DFT results

formula  system  functional  remark  result
β-Si3N4(0001) with 6.0 NH2 and 6.0 NH per nm²  Cl atom (in ClH7HfN3Si; bonded to Si; accepting an H bond from N) of the adsorbed product of the step Hf-N-H* + SiH2Cl2 → Hf-N-SiH2Cl* + HCl (earlier: HfCl4 binds at N-H and loses Cl as HCl, then NH3 replaces the grafted group's Cl with NH2, releasing HCl (three times)), coverage 0.67 per nm²  r2SCAN ΔSCF on r2SCAN+rVV10 geometries  its lab check passed, but had no case like this; the product may have lower forms  Cl 2p3/2 XPS peak position on a binding-energy scale zeroed at the adsorbate-free surface's vacuum level and calibrated with one measured line 200.96 eV
Ba-substituted perovskite SrTiO3 (3 Ba on Sr sites per 4 formula units)  lowest-energy configuration found, zero stress, space group Pm, pseudocubic axes with a ≤ b ≤ c  LDA  not checked against measurements; a lower form of the perovskite cell exists; the cell is polar, so this may be a frozen ferroelectric's response; omits the quantum motion that keeps real SrTiO3 non-polar; includes local shifts around the defects  ionic polarization calculated from formal charges 15.4 μC/cm2
gas-phase dissociative ionization e⁻ + Ca(allyl)2 → Ca(allyl)⁺ + allyl + 2 e⁻  -  CCSD(T)//ωB97X-D3(BJ)  not checked against measurements  thermochemical threshold at 0 K 7.88 eV
TiN(111), with a full layer of O in the places of the next N, and H on one O in three  O atom (bonded to Ru, and to 2 Ti of the surface) of intact adsorbed RuO4, coverage 1.08 per nm²  r2SCAN+rVV10  an idealized termination; partly dissociated, with a bond stretched by over 18%; a bond of the surface opens  d_O-Ru 2.01 Å; min. O-Ti bond length (to surface) 1.96 Å; longest O–Ti bond length to the surface 1.97 Å; height above the topmost non-hydrogen atom of the adsorbate-free surface 1.9 Å